Computed values

hexagonal cobaltous sulfide | r2SCAN | (ρλ)_max (worst transport axis): 28.0 ×10⁻¹⁶ Ω m²
HoAlTeO6 in P-31c | r²SCAN shifted to the HSE06 gap (remark: 4f levels left out) | energy at which direct absorption first reaches 1 per micrometre: 5.90 eV | calculated excess of the optical onset over the energy gap: 0.31 eV | energy at which direct absorption first reaches 10 per micrometre: 6.19 eV | optical absorption coefficient for vertical transitions at a wavelength of 589 nm: 0.00 per μm | maximum theoretical PV efficiency for a 0.5-micrometer-thick absorber (direct absorption only): 0.0 %
La-Pd-Cu compound La2PdCu in Amm2 | r2SCAN | rigidity modulus: 11.8 GPa | E: 33.1 GPa | negative ratio of transverse to axial strain: 0.41 | calculated density: 7.29 g cm⁻³ | K: 58.0 GPa | universal anisotropy index (5G_V/G_R + K_V/K_R − 6): 0.65
CaYRh6B4 (calcium yttrium rhodium boride) in Pmmm | r2SCAN | Fermi-level density of states: 0.36 per eV per atom
V3As2 (vanadium arsenide) in P4/m | r2SCAN | Fermi-level density of states: 0.43 per eV per atom
filled skutterudite YbCo4P12 | r2SCAN | atomic volume: 14 Å^3/atom
C10H8CoN14 in C2/c | r²SCAN+rVV10 | elastic constant C11: 23.6 GPa | elastic constant C12: 17.6 GPa | elastic constant C13: 20.5 GPa | elastic constant C22: 55.5 GPa | elastic constant C23: 25.0 GPa | elastic constant C33: 29.9 GPa
ZnTaO3 in P-1 | r2SCAN | hole mass 10° off the (010) normal: 0.36 m0 | m_h* (10° from a): 4.2 m0 | hole effective mass perpendicular to the ab plane: 14 m0
LaScZnAl in F-43m | r2SCAN | average Bader volume of La: 23.9 Å³ | average Bader volume of Sc: 14.1 Å³ | average Bader volume of Zn: 24.7 Å³ | average Bader volume of Al: 30.0 Å³
K2SiO3 in P21/c | r²SCAN shifted to the HSE06 gap | refractive index at 35° from [001] at a wavelength of 589 nm: 1.55 | refractive index along the b axis at 589 nm: 1.55 | real part of the refractive index at 589 nm with the electric field 17° off the a axis: 1.56; vs lab value: K2SiO3 (phase not stated): refractive index = 1.528 (at 589 nm, greatest principal value, 298 K)
Li-Sr-In compound Li2Sr3In in P-3m1 | r2SCAN | number of electrons in occupied 5s states per In atom: 1.7 | occupied In 5s band center relative to the Fermi level: -5.01 eV | number of electrons in occupied 5p states per In atom: 3.6 | occupied In 5p band center relative to the Fermi level: -0.89 eV
KAc2IrO6(O2) in P2/m | r2SCAN | atomic volume: 15 Å^3/atom
Y2Ir5ZnB2 (yttrium iridium zinc boride) in P4/mbm | r2SCAN | ΔH_f: -0.7 eV atom⁻¹
KTi2F7 (potassium titanium fluoride) in P2/m | r²SCAN+U | DOS effective mass m_d* of the conduction band: 5.7 m0 | N_C (300 K): 3.4e+20 cm⁻³ | energy separation to the next conduction band of the same spin: 0.10 eV | m_h: 35 m0 | hole density-of-states effective mass: 20 m0 | N_v at 300 K: 2.3e+21 cm⁻³
Li2Ag3OsO6 (lithium silver osmium oxide) in C2/m | HSE06 | calculated band gap: 1.1 eV
K3MgCl5 (potassium magnesium chloride) in I4/mcm | r²SCAN+rVV10 | number of electrons in occupied 3p states per K atom: 6.0 | occupied K 3p band center relative to the valence band maximum: -11.76 eV | number of electrons in occupied 3p states per Cl atom: 5.8 | occupied Cl 3p band center relative to the valence band maximum: -1.63 eV